Co$_2$KS$_3$ (No. 63) | r²SCAN | volume: 22 Å^3/atom
MgBe2F6 (I-42m) | HSE06 | calculated band gap: 9.4 eV